Computed values

When a neutral sulfur-on-selenium antisite (S_Se) (site 1 of 2) in Hf2 S1 Se2 Te1 (P3m1) (24-site supercell, all Δμ = 0 relative to the elemental phases) is calculated with PET-MAD-S 1.6 (machine-learned potential) (remark: doubtful: it includes the strain energy of another functional's geometry), the E_f is -0.42 eV.
We ran PBE on Ga1 In1 O3 (R3c) and found that its calculated bandgap is 1.78 eV. Experimentally, Ga1 In1 O3 (β-Ga2O3 type, C2/m) has a band gap of 3.3 eV (approximate).
When a two-dimensional structure of F12 Mn1 Sb2 (P-1) (N = 2 layers) is calculated with LDA, the conduction band minimum below the vacuum level is 6.78 eV.
We ran PET-OMAD-S (machine-learned potential) on Bi2 Br3 Ga1 La1 (P4/mmm) and found that its V/N is 32.4 Å3/atom.
When Ga1 In1 S3 (R32) is calculated with PBEsol, the bulk modulus B_0 is 87 GPa.
When Sb1 Sn1 (P4/mmm) is calculated with PBE, the average DOS within approximately ±0.2 eV of the Fermi level is 0.565 states/eV per atom.
When a phosphorus substitutional on selenium (P_Se) (site 1 of 2) in Pb5 S1 Se4 (Immm) (doped with 12.5% phosphorus) is calculated with SCAN, the calculated widest DOS gap near the Fermi level E_F is 0.403 eV and the calculated ε(lowest unoccupied) − ε(highest occupied) is 0.000 eV.
We ran rev-vdW-DF2 on a neutral molybdenum vacancy (V_Mo) (next to 3 S and 3 Te) in Mo2 S1 Te3 (P3m1) (supercell of 24 atoms) and found that its average outward displacement of the defect's nearest neighbors is -0.025 angstrom and its largest displacement of a host atom is 0.159 angstrom.
When Al3 As4 Ga1 (Pm-3m) is calculated with PBEsol (remark: doubtful: it includes the strain energy of another functional's geometry), the ΔH_mix relative to AlAs (Fm-3m) and GaAs (Fm-3m) is 1.996 meV per atom.
When a tin substitutional on gallium (Sn_Ga) in Ga1 In1 S2 (R3m) (1-in-7 replacement) is calculated with PET-OMat-S+D3(BJ) (machine-learned potential), the substitutional energy is 0.84 eV.
When a neutral Cd interstitial in MgCd2Zn3O6 (C2) (36-atom cell) is calculated with PBEsol0, the calculated widest DOS gap near the Fermi level E_F is 1.387 eV and the calculated ε(lowest unoccupied) − ε(highest occupied) is 1.066 eV.
When BiSeBr (Pnma) is calculated with rev-vdW-DF2 (remark: doubtful: it relaxed to a cell whose proportions differ from the given one's by over 8%), the harmonic mean of the directional hole effective masses is 0.750 m₀.
We ran PBE on MnP-type PdSi (Pnma) and found that its heat of formation is -0.53 eV atom⁻¹. In experiments on PdSi (Pnma), the formation enthalpy is -57.8 kJ/mol.
When Li3 Sc1 (Immm) is calculated with PBEsol, the average DOS within approximately ±0.4 eV of the Fermi level is 0.899 states/eV per atom, the direction-averaged Drude plasma frequency is 2.811 eV, the ⟨ρλ⟩ (orientational average) is 17.35 10⁻¹⁶ Ω m² and the ΔE_mix vs. P63/mmc Sc and P63/mmc Li is 191.3 meV per atom.
We ran r2SCAN on a substitutional silicon impurity (Si_Ag) in 2H-Ag (1-in-36 replacement) (remark: doubtful) and found that its substitutional energy is 0.64 eV.
We ran PBE on the (001) surface of B20 CoSi (P213) (6.6 Å film) and found that its WF is 4.45 eV. Experiment gives CoSi (P213) a work function of 4.87 eV (polycrystal).
When Cd substituting for Al in zinc-blende AlAs (F-43m) (1 in 27) is calculated with WC (remark: doubtful), the total spin moment per cell is 0.004 Bohr magnetons and the largest local spin magnetic moment μ_spin is 0.000 Bohr magnetons.
We ran EAM (force field) on the (110) surface of PtCuAl4 (Cmme) (6.7 Å film) and found that its specific surface energy is 1.30 J m⁻².
We ran PBEsol on a neutral sulfur vacancy (V_S) (site 2 of 5) in Cd1 S5 Zn4 (Cm) (30-site supercell, all Δμ = 0 relative to the elemental phases) and found that its E_f is 3.77 eV.
We ran PBEsol on Pb substituting for Ag in Mg2PdAg (P4/mmm) (1 in 8) and found that its average DOS within approximately ±0.4 eV of the Fermi level is 0.330 states/eV per atom.
We ran PBE on O4 Si1 Sn1 (P2_1) and found that its lowest ω_opt(Γ) (< 0 if imaginary) is -38.13 cm⁻¹ and its one-third of the trace of the high-frequency dielectric tensor is 2.583.
We ran LDA on As substituting for Ge in TaGe2 (P3212) (1 in 18) and found that its average DOS within approximately ±0.4 eV of the Fermi level is 0.329 states/eV per atom.
We ran revPBE on NaLiVBiO6 (R3) (remark: doubtful) and found that its harmonic mean of the directional hole effective masses is 2.335 m₀.
We ran r2SCAN on a neutral indium-on-gallium antisite (In_Ga) in As1 Ga1 In1 P1 (C222) ((110) biaxial strain ε = -2.4% (indexed on the ordered crystal's axes), 32 atoms per cell) and found that its calculated widest DOS gap near the Fermi level E_F is 0.745 eV and its calculated ε(lowest unoccupied) − ε(highest occupied) is 0.745 eV.